With ωB97M-V/SMD//B3LYP-D4 with 12 explicit outer waters, we obtain for the monoanion [Ta(C4H3O6)(OH)3]⁻ in water solution (octahedral, singlet, ligand bound by 1 alcohol O and 2 carboxyl O, protonated at alcohol O; ligand, in any protonation state: L-tartrate) a total intrinsic atomic orbital (IAO) charge on the outer waters of -0.17 e.
With ωB97M-V/SMD//B3LYP-D4 with 12 explicit outer waters, we obtain for [Ce(OH)(H2O)8]²⁺ dissolved in water (capped square antiprismatic, doublet) a total intrinsic atomic orbital (IAO) charge on the outer waters of 0.39 e.
Calculations on the Fe(C2H4O7P2)(H2O)4²⁻ ion in water solution (octahedral, quintet, ligand bound by 2 phosphoryl O, protonated at alcohol O; ligand, in any protonation state: 1-hydroxyethane-1,1-diphosphonate) with ωB97M-V/SMD//B3LYP-D4 with 12 explicit outer waters yield a total intrinsic atomic orbital (IAO) charge on the outer waters of -0.54 e.
Calculations on [Ru(C6H5N3)(H2O)5]3+ (solvent: water) (octahedral, doublet, ligand bound by 1 ring N, protonated at ring N; ligand, in any protonation state: benzotriazole) with ωB97M-V/SMD//B3LYP-D4 with 12 explicit outer waters (remark: a structure keeps a stray imaginary mode) yield a total intrinsic atomic orbital (IAO) charge on the outer waters of 0.84 e.
With ωB97M-V/SMD//B3LYP-D4 with 12 explicit outer waters, we obtain for [TiCl(H2O)5]3+ (solvent: water) (singlet state, octahedral geometry) a total intrinsic atomic orbital (IAO) charge on the outer waters of 1.20 e.
With ωB97M-V/SMD//B3LYP-D4 with 12 explicit outer waters, we obtain for the [MoO2Cl2(H2O)2] species in an aqueous medium (singlet state, octahedral geometry) a total intrinsic atomic orbital (IAO) charge on the outer waters of 0.22 e.
With ωB97M-V/SMD//B3LYP-D4 with 12 explicit outer waters, we obtain for [Pt(NH3)3(H2O)]²⁺ dissolved in water (sq. planar, 2S + 1 = 1) a total intrinsic atomic orbital (IAO) charge on the outer waters of 0.29 e.
With ωB97M-V/SMD//B3LYP-D4 with 12 explicit outer waters, we obtain for [Ru(C2H6NO)(H2O)4]²⁺ dissolved in water (octahedral, doublet, ligand bound by 1 alcohol O and 1 amine N; ligand, in any protonation state: ethanolamine) a total intrinsic atomic orbital (IAO) charge on the outer waters of 0.58 e.
With ωB97M-V/SMD//B3LYP-D4 with 12 explicit outer waters, we obtain for [Ce(C2H5NO2)(OH)(H2O)5]3+ (solvent: water) (dodecahedral, singlet, ligand bound by 2 carboxyl O, protonated at amine N; ligand, in any protonation state: glycinate) a total intrinsic atomic orbital (IAO) charge on the outer waters of 0.72 e.
Calculations on the monoanion [Si(C2O4)(OH)3]⁻ in water solution (trigonal bipyramidal, singlet, ligand bound by 2 carboxyl O; ligand, in any protonation state: oxalate) with ωB97M-V/SMD//B3LYP-D4 with 12 explicit outer waters yield a total intrinsic atomic orbital (IAO) charge on the outer waters of -0.14 e.
Calculations on the [Sn(C6H4O2)(OH)2(H2O)2] species in an aqueous medium (octahedral, singlet, ligand bound by 2 phenolic O; ligand, in any protonation state: catecholate) with ωB97M-V/SMD//B3LYP-D4 with 12 explicit outer waters yield a total intrinsic atomic orbital (IAO) charge on the outer waters of 0.03 e.
Calculations on the [HfF3(H2O)5]⁺ cation in water (spin singlet, dodecahedral coordination) with ωB97M-V/SMD//B3LYP-D4 with 12 explicit outer waters yield a total intrinsic atomic orbital (IAO) charge on the outer waters of 0.39 e.
Calculations on [Fe(C2H3N3)(H2O)5]3+ (solvent: water) (octahedral, sextet, ligand bound by 1 ring N, protonated at ring N; ligand, in any protonation state: 1,2,4-triazole) with ωB97M-V/SMD//B3LYP-D4 with 12 explicit outer waters yield a total intrinsic atomic orbital (IAO) charge on the outer waters of 0.84 e.
Calculations on the [Au(NH3)2]⁺ cation in water (linear, spin multiplicity 1) with ωB97M-V/SMD//B3LYP-D4 with 12 explicit outer waters yield a total intrinsic atomic orbital (IAO) charge on the outer waters of 0.13 e.
With ωB97M-V/SMD//B3LYP-D4 with 12 explicit outer waters, we obtain for aqueous [In(CN)(H2O)6]²⁺ (pentagonal bipyramidal, singlet, ligand bound by 1 C; ligand, in any protonation state: cyanide) a total intrinsic atomic orbital (IAO) charge on the outer waters of 0.71 e.
Calculations on [Ru(C6H15NO3)(H2O)3]3+ (solvent: water) (octahedral, doublet, ligand bound by 2 alcohol OH and 1 amine N, protonated at alcohol O and coordinated alcohol O ×2; ligand, in any protonation state: triethanolamine) with ωB97M-V/SMD//B3LYP-D4 with 12 explicit outer waters yield a total intrinsic atomic orbital (IAO) charge on the outer waters of 0.72 e.
Calculations on the [MoCl(OH)3(H2O)2] species in an aqueous medium (octahedral structure, 2S + 1 = 3) with ωB97M-V/SMD//B3LYP-D4 with 12 explicit outer waters yield a total intrinsic atomic orbital (IAO) charge on the outer waters of 0.07 e.
Calculations on the MoO3(C9H6NO)(OH)²⁻ ion in water solution (octahedral, singlet, ligand bound by 1 phenolic O and 1 ring N; ligand, in any protonation state: 8-hydroxyquinolinate) with ωB97M-V/SMD//B3LYP-D4 with 12 explicit outer waters yield a total intrinsic atomic orbital (IAO) charge on the outer waters of -0.62 e.
With ωB97M-V/SMD//B3LYP-D4 with 12 explicit outer waters, we obtain for the [Cd(C3H4N2)(OH)(H2O)4]⁺ cation in water (octahedral, singlet, ligand bound by 1 ring N, protonated at ring N; ligand, in any protonation state: imidazole) a total intrinsic atomic orbital (IAO) charge on the outer waters of 0.08 e.
Calculations on the [In(HPO4)(H2O)5]⁺ cation in water (octahedral, singlet, ligand bound by 1 phosphoryl O, protonated at phosphoryl O; ligand, in any protonation state: phosphate) with ωB97M-V/SMD//B3LYP-D4 with 12 explicit outer waters yield a total intrinsic atomic orbital (IAO) charge on the outer waters of 0.44 e.
Calculations on aqueous [Sb(C6H4O2)(OH)(H2O)] (seesaw, singlet, ligand bound by 2 phenolic O; ligand, in any protonation state: catecholate) with ωB97M-V/SMD//B3LYP-D4 with 12 explicit outer waters yield a total intrinsic atomic orbital (IAO) charge on the outer waters of -0.08 e.
With ωB97M-V/SMD//B3LYP-D4 with 12 explicit outer waters, we obtain for aqueous [Ag(NH3)2]⁺ (linear, singlet) a total intrinsic atomic orbital (IAO) charge on the outer waters of 0.07 e.
With ωB97M-V/SMD//B3LYP-D4 with 12 explicit outer waters, we obtain for [ZrCl(OH)(H2O)6]²⁺ dissolved in water (spin singlet, dodecahedral coordination) a total intrinsic atomic orbital (IAO) charge on the outer waters of 0.66 e.
With ωB97M-V/SMD//B3LYP-D4 with 12 explicit outer waters, we obtain for the Sn(C6H4O2)(OH)2²⁻ ion in water solution (seesaw, singlet, ligand bound by 2 phenolic O; ligand, in any protonation state: catecholate) a total intrinsic atomic orbital (IAO) charge on the outer waters of -0.69 e.